Calculated properties

MoCoAs2 (P63/mmc); r2SCAN meta-GGA (remark: metallic, and in good metals electrons carry most of the heat); B/G 1.64; longitudinal wave speed c_L 6.04 km s⁻¹; transverse sound velocity 3.51 km s⁻¹; average sound velocity 3.89 km s⁻¹; Θ_D 471 K; minimum lattice thermal conductivity 1.2 W/m·K
KLi2VO4 (I-42m); r2SCAN with spin–orbit coupling; valence-band spin-splitting energy 0.00 meV; spin splitting of the conduction band 0.00 meV
BaFeRhAs2 (I-4m2); r2SCAN meta-GGA; Ba 5d PDOS at E_F (states/eV/Ba atom) 0.40; Fe 3d PDOS at E_F (states/eV/Fe atom) 1.24; Rh 4d PDOS at E_F (states/eV/Rh atom) 0.95; As 4s PDOS at E_F (states/eV/As atom) 0.024; As 4p PDOS at E_F (states/eV/As atom) 0.38
Ta2NbPt (P42/mmc); r2SCAN meta-GGA; ω_p 3.08 eV; r.m.s. Fermi speed 2.33 ×10⁵ m/s; resistivity–mean free path product (ρλ) 13.7 ×10⁻¹⁶ Ω m²; ω_p,min 2.96 eV; highest plasma frequency ω_p in any direction 3.32 eV; resistivity scaling figure of merit ρλ for the best axis 12.6 ×10⁻¹⁶ Ω m²
SrCaPd2Zn (Imm2); r2SCAN meta-GGA; density of states at the Fermi level 0.43 per eV per atom
V4C2AsS (P-6m2); r2SCAN meta-GGA; reflectivity at 450 nm 41 %; reflectivity at 550 nm 52 %; reflectivity at 633 nm 52 %; reflectivity at 650 nm 52 %
CaNi3Zn2 (P6/mmm); r2SCAN meta-GGA; bulk modulus B 114 GPa
Pu3PtIn3Ge2 (P-62m); r2SCAN meta-GGA; net magnetization 1.89 μ_B/atom
Ni4CuAl2 (P21/m); r2SCAN meta-GGA; CIELAB lightness L* 81; CIE 1976 a* coordinate -1; CIELAB b* (+ yellow, − blue) 6; chroma C* 6
MnScInF6 (P312); r2SCAN+U; abs(C_Q) for Sc 6.27 MHz; highest Sc NQR frequency 1.34 MHz; electric field gradient V_zz at In -1.05 ×10²¹ V/m²; EFG asymmetry parameter η at the In site 0.00; abs(C_Q) for In 19.6 MHz; highest In NQR frequency 3.27 MHz
C16H16CaO5S (Cmc21); r2SCAN+rVV10 shifted to the HSE06 gap; long-wavelength limit of the optical refractive index n_∞ 1.70; electronic part of the relative permittivity (ε_el) 2.90; refractive index at a wavelength of 589 nm 1.74; long-wavelength birefringence 0.063; birefringence Δn at 589 nm 0.067; reciprocal dispersive power 29
MgInSn2Se5 (Cmc21); r2SCAN+rVV10; electric field gradient V_zz at Mg -0.14 ×10²¹ V/m²; EFG asymmetry parameter η at the Mg site 0.36; abs(C_Q) for Mg 0.682 MHz; highest Mg NQR frequency 0.200 MHz; electric field gradient V_zz at In 7.19 ×10²¹ V/m²; EFG asymmetry parameter η at the In site 0.46
LaY3Te4 (Cmmm); r2SCAN+rVV10; wavelength of the reflectance dip 470 nm; R at the reflectance dip 8 %
Sr2MgIn (Fm-3m); r2SCAN meta-GGA; CIELAB lightness L* 84; CIE 1976 a* coordinate -5; CIELAB b* (+ yellow, − blue) -1; chroma C* 5
LiSn(NH2)3 (P21/c); HSE06 hybrid DFT; calculated band gap 3.72 eV
Zr3NiAu2Al3 (P-62m); r2SCAN meta-GGA; ω_p 2.28 eV; r.m.s. Fermi speed 3.23 ×10⁵ m/s; resistivity–mean free path product (ρλ) 31.7 ×10⁻¹⁶ Ω m²; ω_p,min 1.57 eV; highest plasma frequency ω_p in any direction 3.27 eV; resistivity scaling figure of merit ρλ for the best axis 16.2 ×10⁻¹⁶ Ω m²
Mo9Se11 (P63/m); r2SCAN meta-GGA; Mo 4d PDOS at E_F (states/eV/Mo atom) 0.63; Se 4p PDOS at E_F (states/eV/Se atom) 0.27
KPtAtO6 (P312); r2SCAN meta-GGA; average net Bader charge per K atom 0.90 e; average net Bader charge per Pt atom 1.76 e; average net Bader charge per At atom 3.07 e; average net Bader charge per O atom -0.95 e
Ta2WB2 (P4/mbm); r2SCAN meta-GGA; bulk modulus B 306 GPa
Tl2SiS3 (C2/m); r2SCAN+rVV10; effective hole mass parallel to b 0.37 mₑ; effective hole mass along a direction tilted 10° from the c axis 1.1 mₑ; hole effective mass at 10° from the a* axis 2.2 mₑ
Sc2Pd8Si (Immm); r2SCAN meta-GGA; density of states at the Fermi level 0.27 per eV per atom
Hf3Ni7Si4 (C2/m); r2SCAN meta-GGA; ω_p 2.37 eV; r.m.s. Fermi speed 2.13 ×10⁵ m/s; resistivity–mean free path product (ρλ) 20.5 ×10⁻¹⁶ Ω m²; ω_p,min 2.14 eV; highest plasma frequency ω_p in any direction 2.66 eV; resistivity scaling figure of merit ρλ for the best axis 16.8 ×10⁻¹⁶ Ω m²
YPt4Al3 (R-3m); r2SCAN meta-GGA; Y 4d PDOS at E_F (states/eV/Y atom) 0.36; Pt 5d PDOS at E_F (states/eV/Pt atom) 0.11; Al 3p PDOS at E_F (states/eV/Al atom) 0.19
La2ZnAl3 (Fmmm); r2SCAN meta-GGA; closest Zn–Al contact distance 2.63 Å; Al–Al nearest-neighbor distance 2.65 Å; closest La–Zn contact distance 3.31 Å; closest La–Al contact distance 3.32 Å